Calculated properties

crystal & symmetry & method & result & lab value \\
\hline
Ag$_{2}$Bi$_{2}$O$_{2}$SeS & P4mm, tetragonal & r2SCAN & gap slope with pressure 14.7 meV/GPa; calculated gap slope with log volume -1.20 eV; calculated least direct gap slope with log volume -3.86 eV; hydrostatic bulk modulus 81.6 GPa & - \\
TlAuThTe$_{3}$ & Cmcm, orthorhombic & r²SCAN+rVV10 & electrons per atom (filled shells, Tl 6s) 1.9; band centre from the valence band top (filled shells, Tl 6s) -4.94 eV; electrons per atom (filled shells, Tl 6p) 1.1; electrons per atom (filled shells, Au 5d) 9.7; band centre from the valence band top (filled shells, Au 5d) -4.05 eV; electrons per atom (filled shells, Th 6d) 2.5 & - \\
BaMg$_{2}$PtAl & P4/mmm, tetragonal & r2SCAN & magnetisation 0.083 T; spin polarisation at Fermi level -4 % & - \\
SrZn2Si2 & P21/m & r2SCAN & mean interband ε2 from 800 to 2500 nm 24 & - \\
Sr$_{8}$Au$_{3}$In$_{4}$N$_{5}$ & Immm, orthorhombic & r2SCAN & states at the Fermi level 0.15 per eV per atom & - \\
Mg$_{5}$Ga & P$\bar{6}$m2, hexagonal & r2SCAN & mean Bader charge (Ga) -1.86 e & - \\
HfNiRhCu & Pmmm & r2SCAN & shear modulus 85.4 GPa; Young's modulus 224 GPa; Poisson ratio 0.31; density 12.1 g/cm³; hydrostatic bulk modulus 195 GPa; universal anisotropy index 0.37 & - \\
FrNa2Bi & Pmmn & r²SCAN+rVV10 & nearest neighbours (Na–Bi) 3.21 Å; nearest neighbours (Fr–Na) 4.09 Å & - \\
CsRbFeCl$_{4}$ & P$\bar{1}$, triclinic & r²SCAN+U+rVV10 shifted to the HSE06 gap & refractive index at 589 nm (at 32° from b) 1.68; refractive index at 589 nm (at 36° from c) 1.68; refractive index at 589 nm (at 30° from a) 1.69 & - \\
Ca$_{4}$NiGa$_{3}$ & Pmm2, orthorhombic & r2SCAN & states at the Fermi level per eV per atom of its element (Ca 3d) 0.34; states at the Fermi level per eV per atom of its element (Ni 3d) 0.47; states at the Fermi level per eV per atom of its element (Ga 4s) 0.028; states at the Fermi level per eV per atom of its element (Ga 4p) 0.67 & - \\
ordered Pt$_{2}$Sn$_{0.5}$Si$_{0.5}$ & R$\bar{3}$m, rhombohedral & r2SCAN & resistivity times mean free path along worst axis 17.0 ×10⁻¹⁶ Ω m² & - \\
ScRuZn & I4mm, tetragonal & r2SCAN & plasma frequency 3.71 eV; rms Fermi velocity 3.73 ×10⁵ m/s; resistivity times mean free path 14.1 ×10⁻¹⁶ Ω m²; lowest plasma frequency 2.67 eV; highest plasma frequency 5.20 eV; resistivity times mean free path along best axis 7.60 ×10⁻¹⁶ Ω m² & - \\
ordered CaTa$_{0.5}$Nb$_{0.5}$N$_{2}$ & P2/m, monoclinic & r2SCAN & electrons per atom (filled shells, Ta 5d) 2.9; band centre from the Fermi level (filled shells, Ta 5d) -4.87 eV; electrons per atom (filled shells, Nb 4d) 3.2; band centre from the Fermi level (filled shells, Nb 4d) -4.29 eV; electrons per atom (filled shells, N 2p) 4.4; band centre from the Fermi level (filled shells, N 2p) -4.56 eV & - \\
ZnTe & R-3m & r²SCAN+rVV10 & electron density of states mass 0.70 m_e; effective density of conduction states at 300 K 1.5e+19 per cm³; distance to the next conduction band 1.06 eV; hole mass 0.53 m_e; hole density of states mass 1.2 m_e; effective density of valence states at 300 K 3.1e+19 per cm³ & ZnTe (zincblende, F-43m): hole mass 0.65 m_e (300 K) \\
LuCu$_{2}$ & Imma, orthorhombic & r2SCAN & formation energy -0.27 eV/atom & - \\
BaPdV$_{2}$O$_{8}$ & P$\bar{3}$, trigonal & r2SCAN & electrons per atom (filled shells, O 2p) 4.8; band centre from the valence band top (filled shells, O 2p) -2.22 eV & - \\